Relaxed structures from a DFT study of interstitial H near the interface of orthorhombic Hf0.5Zr0.5O2(100) on amorphous Al2O3

They can include metastable forms and reference structures, such as a clean host or a free molecule. Learned potentials proposed many of the starting structures, and made any amorphous part.

A periodic cell (Al108HHf50O362Zr50, net moment 1 μB), relaxed in HSE06:
571
Lattice="11.3553 11.343 0 -11.2586 11.343 0 0 0 24.4208" pbc="T T T"
O 6.275 12.978 0.048
O -4.184 15.179 0.011
O 7.165 15.348 0.042
O -7.712 8.172 0.104
O 3.469 8.205 0.108
O -3.843 8.754 0.134
O -6.834 10.747 0.085
O 4.432 10.807 0.103
O -2.702 17.378 0.132
O 1.399 3.407 0.175
O -2.678 6.148 0.17
O 5.863 7.19 0.207
H 7.223 9.25 0.235
O -5.082 12.854 0.156
O 1.407 14.761 0.178
O -6.56 15.825 0.212
O 4.741 15.857 0.22
O -1.25 10.084 0.381
O 10.12 10.135 0.366
O -2.355 13.454 0.432
O -0.162 6.471 0.527
O -9.49 10.983 0.517
O 1.793 11.008 0.514
O 9.058 13.56 0.511
O -0.209 17.818 0.48
Zr 4.146 6.423 1.044
Zr -4.897 11.026 0.964
Zr 4.169 17.729 1.049
Zr 6.255 11.207 1.093
Zr -9.362 12.996 1.142
Zr 1.944 13.007 1.144
Zr -2.448 15.547 1.134
Zr -2.437 4.271 1.151
Zr -0.214 8.325 1.229
Zr -0.172 19.667 1.239
Hf 1.084 5.075 1.423
Hf 5.583 14.402 1.449
Hf 1.074 16.429 1.41
Hf -3.768 7.232 1.502
Hf -8.061 9.727 1.465
Hf 3.212 9.741 1.464
Hf -5.717 14.345 1.492
Hf -3.742 18.499 1.502
Hf -1.398 11.948 1.556
Hf 9.906 11.987 1.562
O -7.494 13.15 1.81
O 3.823 13.191 1.794
O -3.155 10.952 1.985
O 8.158 10.99 1.96
O -0.66 4.072 2.091
O 1.513 8.632 2.103
O -0.658 15.383 2.056
O 1.58 19.942 2.051
O 5.94 5.99 2.185
O -5.391 6.206 2.232
O -1.865 7.936 2.417
O -1.844 19.282 2.391
O 0.415 1.143 2.508
O 2.801 5.65 2.531
O -6.23 10.199 2.467
O 4.988 10.268 2.541
O 0.443 12.502 2.488
O 2.808 17.002 2.505
O -3.953 14.727 2.563
O 7.347 14.766 2.554
O -7.464 8.001 2.734
O 3.861 7.995 2.717
O -5.221 12.541 2.74
O 1.624 3.403 2.788
O -2.953 5.686 2.795
O 6.067 12.608 2.795
O 1.641 14.77 2.785
O -2.913 17.011 2.781
O -0.758 10.298 2.871
O -0.711 21.624 2.866
O 7.049 8.543 3.043
O 0.382 6.419 3.11
O -4.211 8.557 3.108
O -8.668 10.934 3.121
O 2.605 10.992 3.124
O 0.392 17.787 3.06
O -1.878 13.121 3.199
O 9.446 13.138 3.231
O -6.389 15.225 3.247
O 4.911 15.33 3.194
Zr -2.512 9.654 3.718
Zr 8.759 9.668 3.658
Zr -6.933 11.976 3.74
Zr -0.161 2.903 3.788
Zr 2.108 7.431 3.79
Zr 4.355 11.991 3.787
Zr -0.134 14.239 3.777
Zr 2.148 18.779 3.781
Zr -4.726 5.135 3.853
Zr -4.693 16.448 3.88
Hf 3.067 4.087 4.121
Hf -1.426 6.367 4.08
Hf -5.986 8.644 4.093
Hf 5.304 8.667 4.098
Hf -10.519 10.905 4.107
Hf 0.791 10.902 4.111
Hf -3.707 13.166 4.089
Hf 7.61 13.196 4.101
Hf 3.106 15.446 4.105
Hf -1.4 17.723 4.067
O -3.572 11.113 4.649
O 7.717 11.118 4.635
O -8.082 13.365 4.642
O 3.217 13.401 4.64
O 0.999 20.211 4.643
O -1.294 4.344 4.676
O -5.857 6.618 4.707
O 5.439 6.62 4.669
O 0.959 8.868 4.67
O -1.254 15.696 4.659
O 0.148 1.296 5.138
O 2.417 5.835 5.133
O -2.086 8.1 5.091
O -6.616 10.386 5.119
O 0.193 12.635 5.127
O 2.453 17.18 5.11
O -2.056 19.46 5.066
O 4.679 10.403 5.154
O -4.316 14.862 5.189
O 6.98 14.888 5.185
O 1.321 3.555 5.416
O -3.209 5.832 5.382
O -7.751 8.123 5.381
O 3.561 8.133 5.379
O 10.391 10.381 5.449
O -5.451 12.631 5.398
O 5.856 12.642 5.416
O 1.35 14.904 5.41
O -3.167 17.176 5.375
O -0.931 10.368 5.451
O -0.175 6.578 5.816
O -4.678 8.859 5.801
O 6.622 8.862 5.784
O -9.212 11.099 5.831
O 2.101 11.111 5.837
O -2.402 13.378 5.824
O 8.888 13.38 5.843
O -6.896 15.655 5.84
O 4.39 15.651 5.834
O -0.135 17.928 5.79
Zr -2.561 4.091 6.422
Zr 4.228 6.37 6.407
Zr -0.295 8.63 6.412
Zr -4.799 10.893 6.403
Zr 6.511 10.903 6.407
Zr -9.309 13.132 6.415
Zr 1.988 13.148 6.417
Zr -2.513 15.429 6.412
Zr 4.276 17.708 6.409
Zr -0.256 19.981 6.396
Hf 0.965 5.15 6.734
Hf -3.542 7.421 6.717
Hf -8.054 9.698 6.743
Hf -1.283 11.959 6.732
Hf 10.03 11.963 6.735
Hf 0.999 16.498 6.719
Hf -3.495 18.772 6.707
Hf 3.254 9.707 6.757
Hf -5.766 14.216 6.756
Hf 5.534 14.228 6.757
O 6.078 6.272 7.246
O -0.727 3.999 7.313
O -5.229 6.271 7.259
O 1.534 8.602 7.313
O -2.996 10.836 7.327
O 8.313 10.838 7.322
O -7.481 13.074 7.315
O 3.821 13.08 7.314
O -0.684 15.342 7.306
O 1.575 19.942 7.296
O 0.457 1.118 7.741
O 2.739 5.675 7.711
O 0.501 12.461 7.733
O 2.771 17.019 7.695
O -1.78 7.955 7.766
O -6.261 10.208 7.797
O 5.052 10.211 7.808
O -3.995 14.76 7.759
O 7.308 14.764 7.764
O -1.735 19.303 7.751
O -2.857 5.678 7.992
O -7.412 7.96 8.002
O 3.901 7.964 8.006
O -0.663 10.206 8.043
O -2.812 17.024 7.983
O -0.617 21.553 8.041
O 1.61 3.401 8.065
O -5.121 12.5 8.057
O 6.186 12.506 8.059
O 1.652 14.742 8.057
O -4.133 8.528 8.449
O 7.171 8.529 8.441
O 0.428 17.65 8.442
O 0.392 6.304 8.456
O -8.615 10.819 8.496
O 2.695 10.821 8.505
O -1.851 13.121 8.484
O 9.459 13.124 8.491
O -6.351 15.333 8.494
O 4.95 15.344 8.491
Zr -4.674 5.161 9.018
Zr 2.135 7.384 9.018
Zr -4.625 16.504 9.013
Zr 2.171 18.728 9.005
Zr -0.194 2.868 9.059
Zr -2.459 9.711 9.09
Zr 8.848 9.714 9.088
Zr -6.87 11.923 9.058
Zr 4.443 11.925 9.061
Zr -0.15 14.208 9.054
Hf -10.479 10.819 9.303
Hf 0.829 10.811 9.305
Hf 3.109 4.004 9.377
Hf -1.413 6.39 9.359
Hf -5.916 8.578 9.405
Hf 5.396 8.579 9.413
Hf -3.646 13.192 9.429
Hf 7.662 13.195 9.43
Hf 3.15 15.345 9.369
Hf -1.371 17.734 9.352
O -5.917 6.541 9.83
O 5.391 6.539 9.829
O 0.957 8.811 9.933
O 3.26 13.316 9.949
O 0.999 20.158 9.922
O -1.225 4.37 10.003
O -3.576 11.173 9.987
O 7.732 11.176 9.986
O -8.047 13.316 9.954
O -1.178 15.713 9.996
O 2.467 5.736 10.247
O 2.51 17.078 10.231
O 0.209 1.198 10.308
O 0.261 12.536 10.298
O -4.22 14.937 10.345
O -1.991 8.116 10.419
O 7.082 14.937 10.352
O -1.945 19.46 10.411
O -3.228 5.886 10.548
O -6.55 10.334 10.507
O 4.758 10.336 10.518
O -3.182 17.231 10.544
O -0.98 10.429 10.636
O 10.319 10.435 10.635
O 1.321 3.484 10.732
O -7.768 8.062 10.659
O 3.545 8.063 10.674
O -5.509 12.688 10.737
O 5.8 12.689 10.733
O 1.365 14.824 10.721
O -4.511 8.9 11.002
O 6.803 8.902 11
O -0.168 6.613 11.182
O -9.18 10.933 11.189
O 2.128 10.927 11.203
O -2.354 13.368 11.164
O 8.95 13.373 11.17
O -6.881 15.583 11.238
O 4.419 15.581 11.231
O -0.126 17.956 11.172
Zr -9.378 12.904 11.54
Zr 1.932 12.9 11.532
Zr 4.117 6.281 11.646
Zr 4.159 17.623 11.632
Zr -0.189 20.099 11.649
Zr -2.675 4.162 11.661
Zr -0.229 8.753 11.657
Zr -4.783 10.86 11.713
Zr 6.526 10.861 11.716
Zr -2.629 15.507 11.658
Hf 0.813 5.059 11.904
Hf 0.854 16.398 11.891
Hf -3.422 7.419 11.961
Hf -3.371 18.762 11.967
Hf -7.912 9.54 12.11
Hf 3.408 9.542 12.13
Hf -1.246 11.949 12.174
Hf 10.064 11.958 12.182
Hf -5.925 14.077 12.236
Hf 5.384 14.079 12.231
O -5.395 6.841 12.337
O 5.915 6.849 12.341
O -0.848 4.131 12.661
O 2.371 5.933 12.741
O -2.853 10.671 12.699
O 8.453 10.686 12.719
O -0.801 15.461 12.651
O 2.41 17.283 12.718
O 1.52 8.537 12.801
O -7.84 13.33 12.772
O 3.473 13.314 12.763
O 1.563 19.884 12.78
O 0.391 1.649 12.935
O 0.44 12.973 12.925
O -4.151 14.727 12.968
O 7.157 14.73 12.972
O -2.984 5.711 13.1
O -1.618 8.079 13.127
O -0.179 10.348 13.116
O -2.938 17.05 13.096
O -1.568 19.429 13.125
O -0.125 21.703 13.102
O -6.1 9.801 13.172
O 5.218 9.802 13.186
O -5.12 12.26 13.232
O 6.173 12.259 13.228
O -7.481 7.711 13.427
O 3.834 7.71 13.447
O -3.91 8.262 13.824
O 7.398 8.268 13.823
O -1.874 1.979 13.91
O 1.371 3.885 13.909
Al -5.669 7.797 13.886
Al 5.647 7.788 13.908
O -8.428 10.444 13.893
O 2.889 10.432 13.92
O -1.831 13.303 13.902
Al -0.281 14.31 13.928
O 1.434 15.217 13.875
Al -0.337 2.989 13.951
Al 2.167 18.507 14.039
Al 2.132 7.16 14.064
Al -2.617 9.506 14.074
Al 8.683 9.51 14.09
O 4.471 15.138 14.137
Al 2.896 2.92 14.195
Al 1.216 9.906 14.199
Al 2.947 14.244 14.183
O -6.83 15.14 14.157
Al 1.258 21.262 14.189
Al -3.341 14.057 14.365
Al 7.969 14.067 14.371
O 0.332 6.373 14.479
O 0.373 17.708 14.458
Al -3.614 5.74 14.748
Al -1.114 7.352 14.738
Al -1.06 18.705 14.741
O -5.367 6.081 14.788
O 5.951 6.071 14.786
Al -3.552 17.073 14.757
Al -4.843 11.69 14.867
Al 6.462 11.669 14.858
Al -7.078 9.946 14.992
Al 4.234 9.935 15.029
Al 4.51 5.162 15.236
Al 4.533 16.516 15.197
O 1.607 8.42 15.303
O -3.506 10.564 15.25
O 7.795 10.551 15.28
O 2.819 17.158 15.338
O 1.634 19.769 15.276
O -3.206 4.14 15.42
Al 0.982 4.962 15.416
O 2.785 5.803 15.374
O -1.255 9.048 15.394
O -3.122 15.468 15.408
Al 1.038 16.297 15.384
O -1.203 20.409 15.386
O -6.018 8.527 15.48
O 5.303 8.519 15.508
O -4.281 13.187 15.53
O 7.056 13.154 15.514
O 2.384 13.454 15.546
O -0.493 3.876 15.594
O -10.519 10.99 15.625
O 0.798 10.963 15.64
O -8.917 13.473 15.56
O -0.405 15.169 15.561
O -2.375 6.601 15.73
O -2.323 17.953 15.716
O -6.237 11.316 15.802
O 5.082 11.309 15.825
O -8.055 9.924 16.51
Al 1.718 12.243 16.504
Al -9.599 12.261 16.502
Al -0.268 9.947 16.585
O 3.272 9.913 16.554
Al -1.828 15.267 16.624
Al -0.232 21.323 16.575
Al -1.93 3.989 16.664
Al -3.076 10.302 16.94
Al 2.263 19.981 16.933
O 4.485 4.9 16.994
Al -5.172 8.145 16.986
Al 6.161 8.142 17.017
Al 2.23 8.627 16.965
Al 8.226 10.301 16.98
O 4.503 16.241 16.951
O 1.186 5.227 17.234
Al 7.385 13.329 17.21
Al -3.937 13.357 17.232
O 1.232 16.557 17.206
O -2.221 2.333 17.291
O -3.439 8.63 17.315
O 7.887 8.624 17.338
O -2.174 13.632 17.279
O -4.646 6.461 17.422
O -1.476 10.88 17.427
O 9.832 10.916 17.437
O -4.57 17.787 17.399
Al 2.943 5.658 17.492
Al -6.967 10.985 17.481
Al 4.363 10.986 17.52
Al 2.975 17.002 17.479
O 0.48 1.416 17.743
Al -2.739 6.881 17.668
O -3.96 11.63 17.725
O 0.523 12.714 17.743
Al -2.664 18.179 17.682
O 3.111 7.376 17.791
O 0.731 9.154 17.816
O 7.367 11.638 17.779
O -8.462 11.979 17.837
O 2.851 11.975 17.846
O 3.132 18.725 17.764
O 0.786 20.537 17.791
O -5.957 9.402 17.918
O 6.5 14.565 17.919
Al 5.998 16.206 17.909
O -2.115 16.37 17.932
O -2.32 5.082 17.991
O 5.386 9.408 17.969
O -4.788 14.597 18.013
Al -5.303 16.259 18.014
Al -1.181 1.208 18.215
Al -1.14 12.504 18.216
O -0.883 18.514 18.177
O -0.966 7.143 18.26
Al 0.231 5.849 18.603
Al 0.248 17.184 18.557
O -6.205 11.593 19.003
O 5.127 11.666 19.013
Al -9.6 12.448 19.157
Al 1.694 12.426 19.157
Al 0.085 19.684 19.25
O 3.133 5.341 19.312
Al 0.054 8.321 19.31
O 3.155 16.698 19.299
Al -4.356 11.395 19.43
O 1.23 6.991 19.497
Al 6.949 11.455 19.497
O 1.246 18.341 19.473
Al -6.319 9.226 19.602
O -3.129 17.987 19.58
O -3.329 6.815 19.73
Al 5.041 9.169 19.655
O 1.732 14.181 19.741
O 5.912 16.299 19.671
Al 3.085 18.594 19.748
O -1.107 2.113 19.783
O 1.681 2.853 19.757
O -0.457 4.735 19.778
Al 3.089 7.231 19.783
O -8.095 9.208 19.835
O -1.038 13.425 19.767
O -0.37 16.075 19.787
O -5.295 16.344 19.788
O 5.018 7.439 19.913
O -6.335 7.486 19.872
O 3.255 9.195 19.865
O -10.76 11.206 19.93
Al -2.187 16.408 19.917
Al -2.267 5.141 19.958
O 0.538 11.169 19.958
O -2.453 11.475 19.969
O 8.83 11.523 20.031
O -1.47 8.879 20.148
O -1.456 20.262 20.058
Al 3.086 15.242 20.249
O -3.184 3.698 20.311
Al 3.07 3.879 20.25
Al -5.009 6.477 20.341
O -4.424 12.915 20.292
O -6.791 14.173 20.274
O 4.487 14.201 20.334
O -3.096 14.975 20.298
Al 0.084 3.204 20.417
O -4.884 9.989 20.352
O 6.402 10.052 20.43
Al -6.805 12.418 20.429
Al 4.467 12.448 20.433
O 6.854 12.978 20.401
Al 0.139 14.528 20.402
Al -4.937 14.671 20.382
O -8.491 11.9 20.498
O 2.802 11.889 20.491
Al 6.324 14.733 20.457
Al 6.393 6.537 20.578
Al 10.284 10.594 20.616
Al -2.642 13.257 20.614
Al 2.059 10.24 20.728
Al -9.26 10.258 20.722
Al -1.036 10.567 20.652
Al 8.652 13.316 20.654
O 0.838 20.316 20.927
O 0.821 8.945 20.971
Al -2.339 18.941 21.018
Al -2.408 7.695 21.157
O 7.297 7.874 21.549
O -1.99 5.993 21.573
O -1.961 17.247 21.584
O 3.004 7.203 21.813
O 3.036 18.541 21.805
O 2.536 4.296 21.949
O 2.513 15.676 21.933
O -6.27 11.632 21.954
O 4.97 11.722 22.004
O 0.214 2.784 22.133
O -4.903 6.294 22.082
O -3.567 8.721 22.062
Al -4.994 10.307 22.096
Al 6.165 10.4 22.138
O 0.26 14.1 22.116
O -5.001 14.552 22.236
O 5.95 6.01 22.325
O 6.271 14.92 22.269
Al 0.269 8.117 22.411
O -8.565 10.112 22.419
O 2.733 10.132 22.419
O -1.013 10.567 22.407
O 10.41 10.688 22.378
O -2.474 13.312 22.372
O 8.786 13.442 22.425
O 0.438 17.739 22.448
Al 0.249 19.494 22.35
O 0.469 6.359 22.46
O -6.033 8.912 22.549
O 5.252 8.938 22.591
Al 2.112 17.286 22.643
O -1.522 19.529 22.608
Al 2.135 5.911 22.653
Al -7.739 8.568 22.798
Al 3.537 8.588 22.816
Al 1.791 2.987 22.924
O -1.446 7.991 22.902
Al 1.813 14.364 22.929
Al 6.437 7.636 23.051
Al -4.742 7.81 23.119
O 7.551 10.726 23.123
Al -7.621 11.483 23.106
Al 3.607 11.513 23.137
Al -1.247 6.017 23.298
Al 9.052 9.753 23.336
Al -5.361 15.906 23.296
Al -1.244 17.232 23.276
Al -1.115 2.495 23.441
Al -2.467 9.605 23.396
O -3.874 10.914 23.357
O -8.529 12.947 23.397
O 2.736 12.985 23.414
Al -1.07 13.767 23.392
Al 7.321 13.903 23.362
Al 6.099 16.364 23.403
Al -3.891 13.618 23.45
O -1.266 4.251 23.796
O 0.785 8.947 23.842
Al 0.233 10.682 23.82
O -1.236 15.502 23.793
O 0.778 20.263 23.811
Al 0.369 22.064 23.829
O 7.839 8.551 24.249
O -0.13 12.44 24.246
O -0.135 1.134 24.26
O -5.392 6.708 24.341
O 2.439 5.821 24.38
O 2.42 17.191 24.37
